| Crystal | Space group | System | Theory | Remark | Result |
|---|---|---|---|---|---|
| Co2ZrSi2 | I4/mmm | - | DFT (PBEsol) | - | density of states within about 0.2 eV of the Fermi level 0.506 states/eV per atom; shear modulus (Hill average) 119.0 GPa; Young's modulus (Hill average) 298.0 GPa; elastic constant C11 332.1 GPa; elastic constant C12 131.8 GPa; elastic constant C13 131.9 GPa |
| PbRuLaSi | No. 11 | - | MACE-MPA-0 (machine-learned potential) | - | bulk modulus 80 GPa |
| CrMoN2 | P4/mmm | - | DFT (PBEsol) | - | density 7.870 g/cm³; mean distance to the nearest neighbour 2.089 Å; lattice constant a 2.981 Å; lattice constant c 4.179 Å; mean distance from the Cr site to its 6 nearest neighbours 2.102 Å |
| L12 Pd3Cr | - | +0.8% equibiaxial strain in (001) | MACE-MPA-0 (machine-learned potential) | - | volume 15.2 Å³/atom |
| Ga2Ti2Fe | No. 127 | -1.5% equibiaxial strain in (001) | PET-OMat-S (machine-learned potential) | - | volume 14.8 Å³/atom |
| AuAgFe4Y6 | No. 139 | - | GAM | - | net moment 0.71 μB/atom |
| BiSbTe3 | - | two-dimensional (2D) nanosheet, uniaxial strain ε_xx = +2%, x ∥ shortest lattice vector | PBEsol+D3(BJ) | - | electron affinity 4.50 eV |
| Ta2CaK2O7 | No. 139 | - | HSE06 hybrid DFT | - | calculated smallest direct gap 4.146 eV; hole mass (harmonic mean over directions) 1.981 m_e |
| Co2Au2In3Sb3 | No. 156 | - | DFT-LDA | doubtful: it includes the strain energy of another functional's geometry | energy of formation -0.09 eV/atom |
| tribarium tungstate | No. 225 | at a pressure of 15 GPa | MACE-MPA-0 (machine-learned potential) | - | volume 16.1 Å³/atom |
| GaSeBr7 | No. 7 | +2% uniaxial deformation along [100], cell otherwise fixed | GW (G0W0@PBEsol) | - | calculated smallest direct gap 3.848 eV |
| Cu2Fe3Ir3 | No. 65 | - | HSE06 hybrid DFT | - | energy of formation -0.09 eV/atom |
| AlCu2Nb | No. 225 | - | DFT (PBEsol) | - | bulk modulus 166 GPa |
| SnRb2H5F | No. 107 | - | DFT (PBEsol) | - | volume 16.9 Å³/atom |
| LaCu2NaAs2 | No. 164 | - | r2SCAN meta-GGA | - | energy of formation -0.81 eV/atom |
| PtCs2Te2 | No. 71 | - | r2SCAN meta-GGA | - | calculated band gap 1.16 eV |